Task: estimate the GGA-PBEsol result for Ge substituting for Si (next to 4 Pt, 3 Si and 3 Ti) in TiPtSi2 (Pmn21) (1 in 16).
Answer: average DOS within approximately ±0.4 eV of the Fermi level 0.493 states/eV per atom

Q: What does r2SCAN+SOC give for a neutral Mg vacancy (next to 6 Mg, 4 Pt and 2 Zr) in Mg3ZrPt2 (Pmc21) (24-atom cell)?
A: The average DOS within approximately ±0.4 eV of the Fermi level is 0.497 states/eV per atom.

Q: What does r²SCAN give for Ga₆VTi₅ (Immm)?
A: The average DOS within approximately ±0.4 eV of the Fermi level is 0.604 states/eV per atom.

Q: What does GGA-PBEsol give for Si at the As position (next to 1 Al and 3 Ga) in Al₂Ga₂N₃As (P1) (1/4 substitution)?
A: The average DOS within approximately ±0.4 eV of the Fermi level is 0.056 states/eV per atom.

Task: estimate the HSE result for Hf₅Ge₃ (P6₃/mcm).
Answer: average DOS within approximately ±0.4 eV of the Fermi level 0.369 states/eV per atom

Q: What does HSE give for Co3Ga2Ge2 (Immm)?
A: The average DOS within approximately ±0.4 eV of the Fermi level is 0.288 states/eV per atom.

Task: estimate the GGA-PBEsol result for a neutral Sr interstitial in Sr2PdCu4Sb3 (P-4m2) (30-atom cell).
Answer: average DOS within approximately ±0.4 eV of the Fermi level 0.313 states/eV per atom

Task: estimate the r²SCAN result for Bi at the Ge position (site 2 of 2) in La₅Ge₂Te (Fmmm) (1/8 substitution).
Answer: average DOS within approximately ±0.4 eV of the Fermi level 1.086 states/eV per atom